Calculated properties

wurtzite AlN (P63mc), Ga on Al's site next to a vacancy of N, charge 0, spin 1/2, about C1 symmetry, nucleus: Ga with 3 N at 1.97 to 2.00 Å, part of the defect and with the most spin; HSE06 hybrid DFT; ∫(ρ↑ − ρ↓) dV over the atom's Voronoi cell 0.266 electrons; net s-electron spin within the atom's projector augmented-wave sphere 0.099 electrons; p-orbital spin population in the atom's PAW sphere 0.090 electrons; atomic d spin population ρd (PAW sphere) 0.001 electrons